Calculated properties

SnGeSi2O8 (P2/m) / WC (remark: doubtful: it includes the strain energy of another functional's geometry) / formation energy per atom: -2.14 eV/atom
CuPt-ordered Al0.5Ga0.5As / LDA / formation energy per atom: -0.39 eV/atom
HfV2TiSi8 (Cm) / r2SCAN+rVV10 (remark: doubtful: it includes the strain energy of another functional's geometry) / formation energy per atom: -0.40 eV/atom
Nb4CrSi3 (I4/mcm) / GGA-PBE / formation energy per atom: -0.59 eV/atom
Hf6TaB7 (C2/m) / GGA-PBE / formation energy per atom: -0.46 eV/atom
Mn-Fe-Co-Ni compound MnFe2CoNi12 (R-3m) / PET-OMat-S (machine-learned potential) / formation energy per atom: -0.07 eV/atom
Pt-Cu compound PtCu (Cmmm) / rev-vdW-DF2 (remark: doubtful: it includes the strain energy of another functional's geometry) / formation energy per atom: -0.09 eV/atom
SbSe3 (P4/mmm) / PET-OMAD-S (machine-learned potential) / formation energy per atom: 0.09 eV/atom
cesium rhenium sulfide (CsReS4) (I4_1/amd) / MACE-MPA-0+D3(BJ) (machine-learned potential) / formation energy per atom: -0.63 eV/atom
NaSnSb (P4/nmm) / PET-OMat-S (machine-learned potential) / formation energy per atom: -0.13 eV/atom
Si2C (P-3m1) / GGA-PBE / formation energy per atom: 1.04 eV/atom
Pb2Ti2P3Cl3 (P-6m2) / vdW-DF-C09 (remark: doubtful: it includes the strain energy of another functional's geometry) / formation energy per atom: -0.86 eV/atom